Simulation summary

compound	system	method	germanium–tin separation along the bond to the leaving group [Å]	imaginary frequency magnitude [cm⁻¹]	length of the partially formed Ge-O bond [Å]	forming bond–leaving group bond angle [deg]
third transition state in the aqueous cleavage of the Ge-Sn bond of Ge(OH)3-SnH3 (a cluster model of GeSn) by F⁻	3 further explicit waters, etchant at 1 mol/L, associative path; at this point: Ge-O forms	B3LYP-D4/C-PCM	4.626	75	2.874	55